Computed values

Sb4Se3Te3 (C2/m, #12)
functional: DFT-PBEsol
atomic volume: 28.9 Å³/atom

SrHfSb6 (P4/mmm, #123)
functional: DFT (LDA)
atomic volume: 26.0 Å³/atom